Calculated properties

- bare Ti(0001), reaction AlMe3 → AlMe2* + Me* (dissociative adsorption), 1.19 nm² cell: r²SCAN+rVV10 (remark: r2SCAN+rVV10's magnetism here may be an artefact) Al-C distance at the transition state (a bond that the reaction breaks) 2.72 Å, lower bound on the transition state's imaginary frequency 93 cm-1